Simulation summary

ordered HgS₀.₅Te₀.₅ [P3m1, No. 156] was studied in vdW-DF, where its atomic volume equals 33.6 A^3/atom. Within PBE, SiNbCN [P4/mmm] is found to have an atomic volume of 10.5 A^3/atom. KMg₂Se₂ [I4/mmm, No. 139] (at 1.5 GPa) was studied in PBE, where its atomic volume equals 27.1 A^3/atom. InAlSe₃ [R-3c, No. 167] (at 2 GPa) was studied in PBE, where its atomic volume equals 22.8 A^3/atom. Ba₂MnSn₂O₇ [P-42₁m, No. 113] was studied in PBE+U, where its atomic volume equals 19.2 A^3/atom. Within PBE, Fe₂CoPt [Amm2, No. 38] (-1.5% uniaxial strain along [001]) is found to have an atomic volume of 12.7 A^3/atom. Within PBE, MnFe₂CoNi₈ [Pmm2, No. 25] (+2.4% uniaxial strain along [010]) is found to have an atomic volume of 11.3 A^3/atom. Within PET-OMat-S (machine-learned potential), ordered Ga₀.₅Al₀.₅N [P3m1, No. 156] (+1% biaxial strain in the (0001) plane) is found to have an atomic volume of 11.4 A^3/atom.